At the r²SCAN level, NaKRb4As2 (P-6m2) shows a calculated Eg (direct) of 0.393 eV.